First-principles data

r2SCAN+U run on AgNiF3 (space group Cmcm) finished: shortest Ni–F bond length = 1.98 angstrom, shortest Ag–F bond length = 2.52 angstrom
r²SCAN run on strontium metatantalate (space group P4/mmm, #123) finished: shortest Ta–O bond length = 1.91 angstrom, shortest Sr–O bond length = 2.71 angstrom
r²SCAN run on O₈Sn₃Zn₂ (space group C2/m, #12) finished: shortest Zn–O bond length = 1.97 angstrom, shortest Sn–O bond length = 2.04 angstrom
r²SCAN run on LaMo₂O₈Rb (space group P4/nnc, #126) finished: shortest Mo–O bond length = 1.77 angstrom, shortest La–O bond length = 2.51 angstrom, shortest Rb–O bond length = 3.06 angstrom
r²SCAN run on cerussite (PbCO3) (space group Pnma) finished: shortest C–O bond length = 1.29 angstrom, shortest Pb–O bond length = 2.59 angstrom
r²SCAN run on La2BiO5 (space group C2) finished: shortest Bi–O bond length = 2.12 angstrom, shortest La–O bond length = 2.26 angstrom
r2SCAN+rVV10 run on Al₂Cl₈Eu (space group P2/c, #13) finished: shortest Al–Cl bond length = 2.15 angstrom, shortest Eu–Cl bond length = 2.97 angstrom
r2SCAN+rVV10 run on CaSe₄Sn₃ (space group Cmmm, #65) finished: shortest Ca–Se bond length = 2.96 angstrom, shortest Sn–Se bond length = 2.99 angstrom
r²SCAN run on Ag₃F₁₂Mg₄ (space group Im3̄, #204) finished: shortest Mg–F bond length = 1.99 angstrom, shortest Ag–F bond length = 2.31 angstrom
r²SCAN run on N₄SrTa₂ (space group Cmcm, #63) finished: shortest Ta–N bond length = 1.98 angstrom, shortest Sr–N bond length = 2.50 angstrom
r2SCAN+rVV10 run on ordered InSe₀.₂₅S₀.₇₅ (space group Pmn2₁, #31) finished: shortest In–S bond length = 2.46 angstrom, shortest In–Se bond length = 2.58 angstrom
r²SCAN run on NaAg3S2 (space group Fd-3m) finished: shortest Ag–S bond length = 2.47 angstrom, shortest Na–S bond length = 2.94 angstrom
r²SCAN run on AlS₆Y₃ (space group Cmc2₁, #36) finished: shortest Al–S bond length = 2.25 angstrom, shortest Y–S bond length = 2.67 angstrom
r2SCAN+U run on Ca₃CoO₆Sc (space group R3̄c, #167) finished: shortest Co–O bond length = 1.93 angstrom, shortest Sc–O bond length = 2.11 angstrom, shortest Ca–O bond length = 2.36 angstrom
r2SCAN+rVV10 run on MgS2O6F2 (space group P-3) finished: shortest S–O bond length = 1.44 angstrom, shortest S–F bond length = 1.56 angstrom, shortest Mg–O bond length = 2.05 angstrom
r2SCAN+U run on FeTaO4 (space group P2/c) finished: shortest Ta–O bond length = 1.90 angstrom, shortest Fe–O bond length = 1.99 angstrom